First-principles data

Calculations on Pt(111) (Fm$\bar{3}$m) on PtTe$_2$(0001) (P$\bar{3}$m1) with r2SCAN+rVV10 yield a work of separation W$_{sep}$ of 1.89 J/m2, a shortest nearest-neighbor distance across the interface of 2.53 Å and a contact potential of 1.30 eV.